Calculated properties

We ran PET-OMat-S (machine-learned potential) on a (100)-oriented HfCoNiSi2 surface [I-4m2] (d_slab = 5.6 Å) and found that its γ_surf is 2.23 J/m².
When the (11-20) surface of LaAgO2 [R-3m] (7.7 Å film) is calculated with HSE06@PBE, the computed direct band gap is 4.004 eV.
We ran optB88-vdW on a two-dimensional structure of 1T-TiSe2 (N = 3 layers) and found that its energy of cleavage is 0.43 J/m².
We ran GGA-PBEsol on a (100)-oriented ordered Hf0.5Ti0.5O2 surface [Pmn21] (d_slab = 7.8 Å) and found that its computed direct band gap is 3.924 eV.